Simulation summary

| crystal | symmetry | case | theory | remark | result | experimental value |
|---|---|---|---|---|---|---|
| Cs₂NaVF₆ | No. 12 | - | r2SCAN+U | - | highest phonon frequency 560 cm-1; highest longitudinal phonon frequency at gamma 558 cm-1; mean phonon frequency 216 cm-1; Debye temperature of the mean phonon frequency 415 K; widest phonon gap 93 cm-1; zero point energy 40.2 meV/atom | - |
| β-RuP4 | P-1 | - | DFT (r2SCAN) | - | highest mode slope 4.0 cm-1/GPa; highest mode Gruneisen parameter 1.19; least Gruneisen parameter of modes from 50 cm-1 0.4; bulk modulus 157 GPa | - |
| AgCuGa₂Te₂Se₂ | No. 5 | - | r2SCAN+rVV10 and r2SCAN | - | elastic constant (C46) 0.3 GPa | - |
| HgCd₃Te₄ | No. 215 | - | r2SCAN+rVV10 and r2SCAN | signs depend on the cell's orientation | piezoelectric strain coefficient (d14) 4.8 pC/N | - |
| InCl | No. 63 | - | r2SCAN+rVV10 | - | powder d 0.00 pm/V; largest d with pump and harmonic polarised alike 0.00 pm/V | - |
| GaVO₄ | No. 63 | electron transport | r2SCAN + SOC | - | Seebeck coefficient at 300 K (doping 1e+18 per cm³) -802 μV/K; Seebeck coefficient at 300 K (doping 1e+19 per cm³) -604 μV/K; Seebeck coefficient at 300 K (doping 1e+20 per cm³) -407 μV/K; Seebeck coefficient at 300 K (doping 1e+21 per cm³) -224 μV/K | - |
| CuCrS₂ | No. 160 | - | r2SCAN and PBEsol+U | signs depend on the cell's orientation | piezoelectric strain coefficient (d15) 1.6 pC/N; piezoelectric strain coefficient (d22) -1.6 pC/N; piezoelectric strain coefficient (d31) 0.6 pC/N; piezoelectric strain coefficient (d33) -1.9 pC/N | - |
| Ca4Te2SeS | P2/m | at 300 K | r2SCAN+rVV10 | - | lattice thermal conductivity (a) 5.8 W/(m K); lattice thermal conductivity (b) 6.1 W/(m K); lattice thermal conductivity (c) 5.9 W/(m K) | - |
| ReO3-type FeF₃ | No. 221 | - | hybrid DFT (HSE06) | - | electronic permittivity 2.45; refractive index 1.57; birefringence 0.000; reflectance below the gap 0.049; electronic polarisability 4.46 Å³ per formula unit | FeF3 (rhombohedral, R-3c): refractive index = 1.54 (single crystal, at 525 nm) |
| CsMgI₃ | No. 194 | - | r2SCAN+rVV10 | - | mean on site force constant (Cs) 13 N/m; mean on site force constant (Mg) 59 N/m; mean on site force constant (I) 44 N/m | - |
| KSmGeSe₄ | No. 4 | - | r2SCAN+rVV10 and r2SCAN | - | strongest infrared line 303 cm-1; strongest infrared line's intensity 166 km/mol; total infrared intensity 1095 km/mol; highest polar longitudinal frequency 317 cm-1 | - |
| In3AlSb4 | I-42m | - | DFT (r2SCAN) | - | band gap's slope at 300 K (by vibrations at a fixed lattice) -0.22 meV/K; band gap's zero point shift (by vibrations at a fixed lattice) -20 meV; band gap's shift at 300 K (by vibrations at a fixed lattice) -73 meV | - |
| CaMn₂PN | No. 63 | T/K = 300 | DFT (r2SCAN) | - | lattice thermal conductivity (a) 11 W/(m K); lattice thermal conductivity (b) 9.8 W/(m K); lattice thermal conductivity (c) 13 W/(m K) | - |
| ZnFeGaO₄ | No. 74 | T/K = 300 | r2SCAN+U | - | cubic forces at classical thermal displacements percent of harmonic 15; four phonon percent of heat carrying phonons scattering 5; tunnelling percent of conductivity 2 | - |
| GaSnMoO₆ | No. 102 | T/K = 300 | r2SCAN+U | - | lattice thermal conductivity within one 100 nm grain (a) 8.6 W/(m K); lattice thermal conductivity within one 100 nm grain (b) 8.6 W/(m K); lattice thermal conductivity within one 100 nm grain (c) 9.2 W/(m K) | - |
| Ag₂ZnSnS₄ | No. 82 | - | DFT (r2SCAN) | - | mean on site force constant (Ag) 44 N/m; mean on site force constant (Zn) 102 N/m; mean on site force constant (Sn) 219 N/m; mean on site force constant (S) 132 N/m | - |
| kalsilite (KAlSiO₄) | No. 173 | - | DFT (r2SCAN) | - | energy above hull 0.0 meV/atom; cohesive energy 5.95 eV/atom; density 2.61 g/cm³ | density = 2.59 g/cm³ (kalsilite, hexagonal, 293 K) |
| CuMgMn3O8 | Cm | - | r2SCAN+U and HSE06 | - | electronic permittivity 5.16; ionic permittivity 6.76; refractive index 2.27; birefringence 0.377; reflectance below the gap 0.151; electronic polarisability 19.4 Å³ per formula unit | - |
| tetragonal SrHfO3 | I4/mcm | electrons | r2SCAN + SOC | - | Seebeck coefficient at 900 K (doping 1e+18 per cm³) -661 μV/K; Seebeck coefficient at 900 K (doping 1e+19 per cm³) -464 μV/K; Seebeck coefficient at 900 K (doping 1e+20 per cm³) -275 μV/K; Seebeck coefficient at 900 K (doping 1e+21 per cm³) -122 μV/K | - |
| AgMg2GaTe4 | I-42m | - | r2SCAN and r2SCAN+rVV10 | - | static permittivity 8.9 | - |
| In₇GaP₈ | No. 216 | mobile holes (h⁺) | HSE06 + SOC | - | Seebeck coefficient at 900 K (doping 1e+18 per cm³) 680 μV/K; Seebeck coefficient at 900 K (doping 1e+19 per cm³) 482 μV/K; Seebeck coefficient at 900 K (doping 1e+20 per cm³) 288 μV/K; Seebeck coefficient at 900 K (doping 1e+21 per cm³) 114 μV/K | - |
| RbLi2(BH4)3 | P6222 | - | DFT (r2SCAN) | has imaginary modes | most imaginary phonon frequency -277 cm-1; highest phonon frequency 2481 cm-1; highest longitudinal phonon frequency at gamma 2481 cm-1 | - |
| Sr5CaSe6 | C2/m | - | r2SCAN+rVV10 | - | highest phonon frequency 220 cm-1; highest longitudinal phonon frequency at gamma 220 cm-1; mean phonon frequency 125 cm-1; Debye temperature of the mean phonon frequency 240 K; widest phonon gap 0 cm-1; zero point energy 23.3 meV/atom | - |
| Ba₂PdHfO₆ | No. 225 | - | DFT (r2SCAN) | - | strongest infrared line 523 cm-1; strongest infrared line's intensity 8131 km/mol; total infrared intensity 13378 km/mol; highest polar longitudinal frequency 693 cm-1 | - |
| SrEr2O4 | Pnma | - | DFT (r2SCAN) | - | vibrational free energy (50 K) 52 meV/atom; vibrational free energy (100 K) 50 meV/atom; vibrational free energy (200 K) 38 meV/atom; vibrational free energy (298 K) 18 meV/atom; vibrational free energy (600 K) -84 meV/atom; vibrational free energy (1000 K) -276 meV/atom | - |
| SmIrSi₃ | No. 107 | mobile holes (h⁺) | r2SCAN + SOC | The undoped crystal's own electrons and holes change the coefficient by 10 μV/K or more up to 10²¹ per cm³ at 300 K, up to 10²¹ at 600 K and up to 10²¹ at 900 K, and the second set's often at heavier doping and lower temperature too. Those values hang on the overlap, and on giving electrons and holes the same relaxation time. In the DFT code and without spin-orbit coupling, HSE06 gives these bands no gap | Seebeck coefficient at 300 K (doping 1e+18 per cm³) 2 μV/K; Seebeck coefficient at 300 K (doping 1e+19 per cm³) 2 μV/K; Seebeck coefficient at 300 K (doping 1e+20 per cm³) 2 μV/K; Seebeck coefficient at 300 K (doping 1e+21 per cm³) 4 μV/K | - |
| CeHf₇O₁₆ | No. 2 | - | DFT (r2SCAN) | - | strongest infrared line 305 cm-1; strongest infrared line's intensity 5185 km/mol; total infrared intensity 26084 km/mol; highest polar longitudinal frequency 780 cm-1 | - |
| USb₂O₆ | No. 12 | electron transport | HSE06 + SOC | The electrons are so heavy that they may hop rather than move in bands, which the calculation assumes | Seebeck coefficient at 600 K (doping 1e+18 per cm³) -849 μV/K; Seebeck coefficient at 600 K (doping 1e+19 per cm³) -650 μV/K; Seebeck coefficient at 600 K (doping 1e+20 per cm³) -452 μV/K; Seebeck coefficient at 600 K (doping 1e+21 per cm³) -250 μV/K | - |
| SrCo₃(P₂O₇)₂ | No. 14 | - | r2SCAN+U | - | mean phonon frequency (Sr) 120 cm-1; mean phonon frequency (Co) 197 cm-1; mean phonon frequency (P) 643 cm-1; mean phonon frequency (O) 523 cm-1 | - |
| Ti₄CN₃ | No. 221 | T/K = 600 | DFT (r2SCAN) | - | median free path (heat carriers) 81 nm; median speed (heat carriers) 5.3 km/s; median lifetime (heat carriers) 9.5 ps | - |
| Al₂GeS | No. 122 | mobile holes (h⁺) | HSE06 + SOC | - | Seebeck coefficient at 900 K (doping 1e+18 per cm³) 810 μV/K; Seebeck coefficient at 900 K (doping 1e+19 per cm³) 612 μV/K; Seebeck coefficient at 900 K (doping 1e+20 per cm³) 415 μV/K; Seebeck coefficient at 900 K (doping 1e+21 per cm³) 226 μV/K | - |
| AgInS₂ | No. 166 | mobile holes (h⁺) | HSE06 + SOC | - | Seebeck coefficient at 900 K (doping 1e+18 per cm³) 260 μV/K; Seebeck coefficient at 900 K (doping 1e+19 per cm³) 576 μV/K; Seebeck coefficient at 900 K (doping 1e+20 per cm³) 395 μV/K; Seebeck coefficient at 900 K (doping 1e+21 per cm³) 203 μV/K | - |